formula & case & method & remark & result \\
\hline
Co(tmeda)(CH$_{3}$)Cl* + H* → Co(tmeda)Cl* + CH$_{4}$* on the Co(0001) surface & tmeda: tetramethylethylenediamine & harmonic transition-state theory on r2SCAN+rVV10//rev-vdW-DF2 & the same calculation in rev-vdW-DF2 missed its lab check on barriers; a pose with a barely broken bond is lower; the barrier may be far too high, as the path may not begin at the reactant's lowest pose; only an estimate, as no saddle converged; further bonds break past the saddle & common logarithm of the rate constant of the back reaction in s⁻¹ per site, at 300 °C and unit coverages -5.5 \\
reaction cyclo[CH(O)CHCHCHCH]* → (Cp)* + O* on Rh(111) precovered with 9.9 O per nm² & 1.01 nm² cell & harmonic transition-state theory on rev-vdW-DF2 & this method missed its lab check on clean surfaces' barriers; the layer rearranges into a higher form than its reference, and a lower one may exist; the search may have missed a lower arrangement of the layer & common logarithm of the rate constant of the back reaction in s⁻¹ per site, at 300 °C and unit coverages -0.9 \\
surface reaction CH$_{3}$CH(C)NCHCNC(CH$_{2}$)CH$_{2}$(ads) + O(ads) → CH$_{3}$CH(C)NCHCNC(CH)CH$_{2}$(ads) + OH(ads) on Ni(111) & - & harmonic transition-state theory on RPBE//rev-vdW-DF2 & - & common logarithm of the rate constant of the back reaction in s⁻¹ per site, at 300 °C and unit coverages 4.7 \\
Al(CH$_{3}$)$_{3}$Cl* + Cu* → Al(CH$_{3}$)$_{2}$Cl* + Cu(CH$_{3}$)* on θ-CuAl$_{2}$(101) with mixed Al/Cu termination & - & harmonic transition-state theory on optB88-vdW//rev-vdW-DF2 & the same calculation in rev-vdW-DF2 missed its lab check on barriers; the barrier may be too low, as DFT didn't follow the whole path & common logarithm of the rate constant of the back reaction in s⁻¹ per site, at 300 °C and unit coverages 5.8 \\
reaction SiH2I2* → SiH2I* + I* on Si-terminated PtSi(011) (axes b < a < c) precovered with 4.4 PF3 per nm² & 1.58 nm² cell & harmonic transition-state theory on optB88-vdW//rev-vdW-DF2 & the same calculation in rev-vdW-DF2 missed its lab check on clean surfaces' barriers; the layer rearranges into a lower form than its reference; an adsorbed state may be short-lived; the surface itself rearranges; the layer rearranges into a higher form than its reference, and a lower one may exist; the layer has a lower arrangement that the search missed; the search may have missed a lower arrangement of the layer & common logarithm of the rate constant of the back reaction in s⁻¹ per site, at 300 °C and unit coverages 1.1 \\
the reaction Si2H6* → 2 SiH3* on Si-terminated tetragonal MoSi2(112) precovered with 19.4 Mo per nm² & 1.24 nm² cell & harmonic transition-state theory on RPBE//rev-vdW-DF2 & the surface itself rearranges; an adsorbed state may be short-lived; the layer rearranges into a lower form than its reference; the path may rise further; only an estimate, as no saddle converged; further bonds break past the saddle & common logarithm of the rate constant of the back reaction in s⁻¹ per site, at 300 °C and unit coverages -2.2 \\
the reaction H2* + I* → HI* + H* on Al-terminated Al3Ta(110) precovered with 6.5 I per nm² & 1.4 nm² cell & harmonic transition-state theory on rev-vdW-DF2 & this method missed its lab check on clean surfaces' barriers; the surface itself rearranges; the layer rearranges into a lower form than its reference; the layer has a lower arrangement that the search missed; the layer rearranges into a higher form than its reference, and a lower one may exist; only an estimate, as no saddle converged & common logarithm of the rate constant of the back reaction in s⁻¹ per site, at 300 °C and unit coverages 2.6 \\
the reaction W((CH3)3CN)* → W(CH3C(CH2)(CH3)N)* + H* on W(110) & - & harmonic transition-state theory on optB88-vdW//rev-vdW-DF2 & the same calculation in rev-vdW-DF2 missed its lab check on barriers; the barrier may be too low, as DFT didn't follow the whole path & common logarithm of the rate constant of the back reaction in s⁻¹ per site, at 300 °C and unit coverages 4.4 \\
the reaction SiH3OC(CH3)(CHC(CH3)(O))* → SiH2OC(CH3)(CHC(CH3)(O))* + H* on Ni/Si-terminated NiSi(010) (axes b < a < c) & - & harmonic transition-state theory on rev-vdW-DF2 & this method missed its lab check on barriers; the barrier may be too low, as DFT didn't follow the whole path & common logarithm of the rate constant of the back reaction in s⁻¹ per site, at 300 °C and unit coverages 6.2; base-10 logarithm of the reactive sticking coefficient at 300 °C 0.0 \\
reaction Ni(CH3CH(CH2)CH3)Cl* → Ni(CH3C(CH2)CH3)Cl* + H* on Al-terminated NiAl(100) & - & harmonic transition-state theory on optB88-vdW//rev-vdW-DF2 & the same calculation in rev-vdW-DF2 missed its lab check on barriers; a bond is so stretched that an adsorbate may be little more than its pieces; the barrier may be too low, as DFT didn't follow the whole path & common logarithm of the rate constant of the back reaction in s⁻¹ per site, at 300 °C and unit coverages 6.0 \\
the reaction AlH(CH3)2* → Al(CH3)2* + H* on Al-terminated Al3Ti(110) precovered with 15.0 F per nm² & 1.4 nm² cell & harmonic transition-state theory on rev-vdW-DF2 & this method missed its lab check on clean surfaces' barriers; the surface itself rearranges; the layer has a lower arrangement that the search missed; the saddle has no imaginary mode on a rigid slab; may include a further rebuilding of the surface & common logarithm of the rate constant of the back reaction in s⁻¹ per site, at 300 °C and unit coverages -1.4 \\
decomposition of surface-bound N$_{2}$O to surface-bound N$_{2}$ and O on Mo(110) with 10.7 coadsorbed CO per nm² & 1.12 nm² cell & harmonic transition-state theory on RPBE//rev-vdW-DF2 & the layer rearranges into a higher form than its reference, and a lower one may exist & common logarithm of the rate constant of the back reaction in s⁻¹ per site, at 300 °C and unit coverages -9.4 \\
reaction TaCp(CO)2* → Ta(CO)2* + (Cp)* on N-terminated ε-TaN(10-11) & - & harmonic transition-state theory on r2SCAN+rVV10//rev-vdW-DF2 & the same calculation in rev-vdW-DF2 missed its lab check on barriers; a much lower path may exist & common logarithm of the rate constant of the back reaction in s⁻¹ per site, at 300 °C and unit coverages 2.0 \\
the reaction CH4* → CH3* + H* on Ir(100) & - & harmonic transition-state theory on RPBE//rev-vdW-DF2 & - & common logarithm of the rate constant of the back reaction in s⁻¹ per site, at 300 °C and unit coverages 8.3; base-10 logarithm of the reactive sticking coefficient at 300 °C -7.4 \\
the reaction Co(CH3C(O)CC(CH3)O)* → Co* + CH3C(O)CC(CH3)O* on Co/Si-terminated CoSi2(110) & - & harmonic transition-state theory on RPBE//rev-vdW-DF2 & the surface itself rearranges; the barrier may be too low, as DFT didn't follow the whole path & common logarithm of the rate constant of the back reaction in s⁻¹ per site, at 300 °C and unit coverages 8.1 \\
Si$_{3}$H$_{8}$* → SiH$_{3}$SiHSiH$_{3}$* + H* on Si-terminated tetragonal WSi$_{2}$(112) with 9.6 preadsorbed Si atoms/nm² & 1.24 nm² cell & harmonic transition-state theory on RPBE//rev-vdW-DF2 & the surface itself rearranges & common logarithm of the rate constant of the back reaction in s⁻¹ per site, at 300 °C and unit coverages -1.6 \\
the reaction SiH2Cl2* → SiHCl2* + H* on Co/Si-terminated CoSi(100) precovered with 2.6 acac per nm² & 1.56 nm² cell, acac: acetylacetonate & harmonic transition-state theory on r2SCAN+rVV10//rev-vdW-DF2 & the same calculation in rev-vdW-DF2 missed its lab check on clean surfaces' barriers; the slab's lower magnetic state isn't used & common logarithm of the rate constant of the back reaction in s⁻¹ per site, at 300 °C and unit coverages 5.4 \\
reaction Hf(CH3)2Cp2* + H* → Hf(CH3)2(Cp)* + CpH* on Hf/N-terminated HfN(100) & - & harmonic transition-state theory on r2SCAN+rVV10//rev-vdW-DF2 & the same calculation in rev-vdW-DF2 missed its lab check on barriers; the saddle is only one stage's, and another may be higher; DFT didn't follow the whole path & common logarithm of the rate constant of the back reaction in s⁻¹ per site, at 300 °C and unit coverages -10.2 \\
reaction SiCl* + H* → HCl* + Si* on Ni-terminated δ-Ni2Si(100) (axes b < a < c) precovered with 15.3 Si per nm² & 1.05 nm² cell & harmonic transition-state theory on rev-vdW-DF2 & this method missed its lab check on clean surfaces' barriers; the barrier may be too high, as the path starts above the reactants' lowest state & common logarithm of the rate constant of the back reaction in s⁻¹ per site, at 300 °C and unit coverages 8.6 \\
reaction Ni(EtCp)* + H* → Ni* + EtCpH* on Al-terminated Ni2Al3(10-11) & EtCpH: 1-ethylcyclopentadiene & harmonic transition-state theory on r2SCAN+rVV10//rev-vdW-DF2 & the same calculation in rev-vdW-DF2 missed its lab check on barriers; the surface itself rearranges; the saddle is only one stage's, and another may be higher; a lower minimum than the products' lies just after the saddle; DFT didn't follow the whole path & common logarithm of the rate constant of the back reaction in s⁻¹ per site, at 300 °C and unit coverages -1.5 \\
the reaction Si3H8* → SiH3SiH2SiH2* + H* on Ru/Si-terminated CsCl-type RuSi(110) precovered with 12.3 O per nm² & 0.97 nm² cell & harmonic transition-state theory on optB88-vdW//rev-vdW-DF2 & the same calculation in rev-vdW-DF2 missed its lab check on clean surfaces' barriers; the surface itself rearranges; an adsorbed state may be short-lived; the layer rearranges into a lower form than its reference; the layer has a lower arrangement that the search missed; counts from the reactant's rearranged layer; the search may have missed a lower arrangement of the layer; may include a further rebuilding of the surface & common logarithm of the rate constant of the back reaction in s⁻¹ per site, at 300 °C and unit coverages 8.8 \\
dissociation of adsorbed SiH$_{4}$ into adsorbed SiH$_{3}$ and H on the Nb-covered, Si-terminated NbSi$_{2}$(10$\bar{1}$2) surface (16.9 Nb nm⁻²) & 1.53 nm² cell & harmonic transition-state theory on rev-vdW-DF2 & this method missed its lab check on clean surfaces' barriers; the surface itself rearranges; the layer rearranges into a lower form than its reference; an adsorbed state may be short-lived; counts from the reactant's rearranged layer; the layer is metastable & common logarithm of the rate constant of the back reaction in s⁻¹ per site, at 300 °C and unit coverages 6.7 \\
CH$_{3}$CH$_{2}$CH$_{2}$CH$_{3}$(ads) → CH$_{3}$CH$_{2}$CH$_{2}$CH$_{2}$(ads) + H(ads) on C54-TiSi$_{2}$(131) (Si/Ti termination, a < b < c) & - & harmonic transition-state theory on RPBE//rev-vdW-DF2 & the barrier may be too low, as DFT didn't follow the whole path & common logarithm of the rate constant of the back reaction in s⁻¹ per site, at 300 °C and unit coverages 8.1; base-10 logarithm of the reactive sticking coefficient at 300 °C -13.3 \\
H$_{2}$* → 2 H* on the (100) facet of RuAl, Al-terminated and precovered with 5.6 I per nm² & 1.07 nm² cell & harmonic transition-state theory on rev-vdW-DF2 & this method missed its lab check on clean surfaces' barriers & common logarithm of the rate constant of the back reaction in s⁻¹ per site, at 300 °C and unit coverages 2.5; log10 γ (reaction probability per gas-phase collision with the surface, no blocking by the layer, 300 °C) -9.4 \\
H loss from adsorbed HCN to give CN* and H* on Al/Ir-terminated IrAl(110) with 15.6 atoms/nm² of predeposited Al & 1.02 nm² cell & harmonic transition-state theory on rev-vdW-DF2 & this method missed its lab check on clean surfaces' barriers; the surface itself rearranges & common logarithm of the rate constant of the back reaction in s⁻¹ per site, at 300 °C and unit coverages 3.3 \\
the reaction Ti(C6H6)2* → Ti(C6H6)* + C6H6* on N/Ti-terminated TiN(100) & - & harmonic transition-state theory on RPBE//rev-vdW-DF2 & the path may rise further; only an estimate, as no saddle converged & common logarithm of the rate constant of the back reaction in s⁻¹ per site, at 300 °C and unit coverages 0.3; base-10 logarithm of the reactive sticking coefficient at 300 °C -23.1 \\
AlH$_{3}$* dissociation to AlH$_{2}$* + H* at the (111) surface of platinum & - & harmonic transition-state theory on optB88-vdW//rev-vdW-DF2 & the same calculation in rev-vdW-DF2 missed its lab check on barriers; a bond is so stretched that an adsorbate may be little more than its pieces & common logarithm of the rate constant of the back reaction in s⁻¹ per site, at 300 °C and unit coverages 9.8 \\
the reaction ZrCp2* → Zr(cyclo[CCHCHCHCH])(Cp)* + H* on Al-terminated D023-ZrAl3(110) & - & harmonic transition-state theory on RPBE//rev-vdW-DF2 & an adsorbate's ring lies on the surface, and has nearly left its metal & common logarithm of the rate constant of the back reaction in s⁻¹ per site, at 300 °C and unit coverages 0.9 \\
reaction Hf(cyclo[C(CH2)CHCHCHCH])(MeCp)* → Hf(MeCp)* + cyclo[C(CH2)CHCHCHCH]* on Si-terminated HfSi(210) (axes b < c < a) & - & harmonic transition-state theory on RPBE//rev-vdW-DF2 & - & common logarithm of the rate constant of the back reaction in s⁻¹ per site, at 300 °C and unit coverages 7.9 \\
SiI$_{3}$CH$_{3}$* → SiI$_{2}$CH$_{3}$* + I* on the Sc/Si-terminated ScSi(010) surface (lattice constants c < a < b) & - & harmonic transition-state theory on RPBE//rev-vdW-DF2 & it probably has a faster way to split; an earlier saddle may be higher; a reactant or product has no intact minimum & common logarithm of the rate constant of the back reaction in s⁻¹ per site, at 300 °C and unit coverages -1.5 \\
decomposition of surface-bound O$_{3}$ to surface-bound O$_{2}$ and O on Ru(0001) with 2.0 coadsorbed CH$_{2}$CHCHCH$_{2}$ per nm² & 1.02 nm² cell & harmonic transition-state theory on RPBE//rev-vdW-DF2 & an adsorbed state may be short-lived; no saddle, as the path falls straight to the products; may be too fast, as any rise to the separated fragments isn't counted; a reactant or product has no intact minimum; further bonds break past the saddle & common logarithm of the rate constant of the back reaction in s⁻¹ per site, at 300 °C and unit coverages -10.4 \\
dissociation of adsorbed SiH$_{2}$Cl$_{2}$ into adsorbed SiHCl$_{2}$ and H on the Cl-covered, Si-terminated NiSi$_{2}$(111) surface (8.7 Cl nm⁻²) & 1.15 nm² cell & harmonic transition-state theory on optB88-vdW//rev-vdW-DF2 & the same calculation in rev-vdW-DF2 missed its lab check on clean surfaces' barriers; the surface itself rearranges; an adsorbed state may be short-lived & common logarithm of the rate constant of the back reaction in s⁻¹ per site, at 300 °C and unit coverages 4.6 \\